formula; symmetry; functional; K0 [GPa]
TiYAsO; P4/nmm, no. 129; r²SCAN; 94
Pd13Fe3; Amm2, no. 38; r²SCAN; 182
KLi2PSe4; I-42m; r²SCAN+rVV10; 28
V3O5F3; Cc, no. 9; r²SCAN+U; 57
Ga2Pd4ZrSc; P-6m2, no. 187; r²SCAN; 145
LiUO5B; P2_1/c, no. 14; r²SCAN; 68
Ga2Pd6Sb; P-62m, no. 189; r²SCAN; 140
Zn2Au3Sr2; Cmcm, no. 63; r²SCAN; 63
Am6ScO12; R-3, no. 148; r²SCAN; 159
Zn4CaSr3; P4/mmm, no. 123; r²SCAN; 30
Mn(SO4)2; C2/m; r²SCAN+U+rVV10; 24
C18H18N2; P-1; r²SCAN+rVV10; 12
SnTiSr2O6; Fm-3m, no. 225; r²SCAN; 177
Fe2Sr2LiN3; C2/c, no. 15; r²SCAN; 78
RhWTa6; Pm-3, no. 200; r²SCAN; 233
InRh3Mg3; R-3m, no. 166; r²SCAN; 114